With DFT (r2SCAN), we obtain for a Zn atom (bonded to 4 O; 3.71 Å from the defect) at interstitial H (charge +1; as a hydroxyl; nearest metals Zn at 2.2 Å, Zn at 2.4 Å, Zn at 2.5 Å, Zn at 2.6 Å and Zn at 3.0 Å) in amorphous InZnO_x (In/Zn = 1/5) (remark: not checked against measurements; a learned potential made the glass; includes a lasting rearrangement of the glass; without the cell's charged background, about 0.2 eV higher per unit of positive charge; with the core hole its sign may differ) an initial-state ΔBE(Zn 1s) vs. the Zn mean in the defect-free film of 0.05 eV and a defect-induced initial-state shift in the Zn 1s binding energy of the same atom of 0.03 eV.
Calculations on a Zn atom (bonded to 4 O; 2.59 Å from the defect) at interstitial H (charge +1; as a hydroxyl; nearest metals Zn at 2.4 Å, In at 2.5 Å, Zn at 2.6 Å, Ga at 2.8 Å and Zn at 3.5 Å) in amorphous In-Ga-Zn oxide (In:Ga:Zn = 1:3:2) with DFT (r2SCAN) (remark: not checked against measurements; a learned potential made the glass; without the cell's charged background, about 0.2 eV higher per unit of positive charge; with the core hole its sign may differ) yield an initial-state ΔBE(Zn 1s) vs. the Zn mean in the defect-free film of -0.06 eV and a defect-induced initial-state shift in the Zn 1s binding energy of the same atom of 0.35 eV.